{"compound": "yttrium oxide (YO2)", "space_group": "Amm2", "method": "DFT (PBEsol)", "Γ-point frequency of the computational cell's topmost phonon branch [cm^-1]": 842.0}
{"compound": "CsK2Bi", "space_group": "Immm", "method": "DFT (PBEsol)", "remark": "doubtful: the cells may differ in a second way, such as a distortion that only some of them made, so their differences needn't come from the stated change", "Γ-point frequency of the computational cell's topmost phonon branch [cm^-1]": 120.9}
{"compound": "K3Co2BiO6", "space_group": "C2/m", "method": "hybrid DFT (HSE06)", "remark": "not the ground state", "Γ-point frequency of the computational cell's topmost phonon branch [cm^-1]": 554.7, "maximum local spin moment [μ_B]": 2.718}
{"compound": "AgTlInAlF6", "space_group": "F-43m", "method": "DFT (PBEsol)", "Γ-point frequency of the computational cell's topmost phonon branch [cm^-1]": 559.7}
{"compound": "V2Zn3 intermetallic", "space_group": "P-1", "method": "PET-OMat-S (machine-learned potential)", "Γ-point frequency of the computational cell's topmost phonon branch [cm^-1]": 288.5}
{"compound": "Ca3GeO", "space_group": "Imma", "method": "hybrid DFT (HSE06)", "Γ-point frequency of the computational cell's topmost phonon branch [cm^-1]": 382.0}
{"compound": "ZrTiMnPd intermetallic", "space_group": "P4mm", "method": "SevenNet-l3i5 (machine-learned potential)", "Γ-point frequency of the computational cell's topmost phonon branch [cm^-1]": 250.1}
{"compound": "zinc hafnium tin oxide (Zn2HfSnO6)", "space_group": "R3", "method": "DFT (r2SCAN)", "Γ-point frequency of the computational cell's topmost phonon branch [cm^-1]": 659.8, "mixing energy relative to ZnSnO3 and ZnHfO3 in the R-3 structure [meV per atom]": 19.87}
{"compound": "CoFe", "space_group": "R-3m", "method": "EAM (force field)", "Γ-point frequency of the computational cell's topmost phonon branch [cm^-1]": 290.1}
{"compound": "NaCN", "space_group": "Cc", "method": "DFT (PBEsol)", "Γ-point frequency of the computational cell's topmost phonon branch [cm^-1]": 2139}
{"compound": "SiS2", "space_group": "P42/nmc", "method": "rVV10", "Γ-point frequency of the computational cell's topmost phonon branch [cm^-1]": 619.3}
{"compound": "BaSr5Ga6 intermetallic", "space_group": "Cm", "method": "DFT (r2SCAN)", "Γ-point frequency of the computational cell's topmost phonon branch [cm^-1]": 224.3, "mixing energy relative to BaGa and SrGa in the R-3m structure [meV per atom]": 3.112}
{"compound": "nickel gallium germanide (NiGaGe)", "space_group": "P4/nmm", "method": "PET-OMat-S (machine-learned potential)", "Γ-point frequency of the computational cell's topmost phonon branch [cm^-1]": 262.2}
{"compound": "Au2P2SeS3", "space_group": "Cm", "method": "r2SCAN+D3(BJ)", "Γ-point frequency of the computational cell's topmost phonon branch [cm^-1]": 578.9}
{"compound": "strontium oxide (SrO)", "space_group": "P63/mmc", "method": "DFT (r2SCAN)", "Γ-point frequency of the computational cell's topmost phonon branch [cm^-1]": 479.6}
{"compound": "magnesium indium oxide (MgIn3O)", "space_group": "Pm-3m", "method": "MACE-MPA-0 (machine-learned potential)", "Γ-point frequency of the computational cell's topmost phonon branch [cm^-1]": 248.7}
{"compound": "AlSnGe2C3N", "space_group": "Pm", "method": "DFT (PBEsol)", "Γ-point frequency of the computational cell's topmost phonon branch [cm^-1]": 778.6, "mixing energy relative to AlSn3C3N and AlGe3C3N in the Pm structure [meV per atom]": 46.74}
{"compound": "MnCo5Pt2 intermetallic", "space_group": "I4/mmm", "method": "hybrid DFT (HSE06)", "remark": "doubtful", "Γ-point frequency of the computational cell's topmost phonon branch [cm^-1]": 273.7, "mixing energy relative to Co3Pt and Mn3Pt in the Pm-3m structure [meV per atom]": -75.98}
{"compound": "HgBe3STe3", "space_group": "Amm2", "method": "MACE-MPA-0 (machine-learned potential)", "Γ-point frequency of the computational cell's topmost phonon branch [cm^-1]": 509.4}
{"compound": "CsRb3Na4Se2Te2", "space_group": "I4mm", "method": "DFT (r2SCAN)", "Γ-point frequency of the computational cell's topmost phonon branch [cm^-1]": 205.2, "mixing energy relative to Rb2Na2SeTe and Cs2Na2SeTe in the P4mm structure [meV per atom]": 1.024}
{"compound": "Hf2ZrSiO8", "space_group": "I-4", "method": "DFT (r2SCAN)", "Γ-point frequency of the computational cell's topmost phonon branch [cm^-1]": 853.2, "mixing energy relative to Zr3SiO8 and Hf3SiO8 in the I-42m structure [meV per atom]": -0.060}
{"compound": "Rb2TaNbS6", "space_group": "Imm2", "method": "DFT (PBEsol)", "remark": "doubtful: the cells may differ in a second way, such as a distortion that only some of them made, so their differences needn't come from the stated change", "Γ-point frequency of the computational cell's topmost phonon branch [cm^-1]": 485.0}
{"compound": "ZrTi3N4O2", "space_group": "Cm", "method": "hybrid DFT (HSE06)", "Γ-point frequency of the computational cell's topmost phonon branch [cm^-1]": 722.8}
{"compound": "Sb2S3", "space_group": "P-1", "method": "r2SCAN+D3(BJ)", "Γ-point frequency of the computational cell's topmost phonon branch [cm^-1]": 352.4}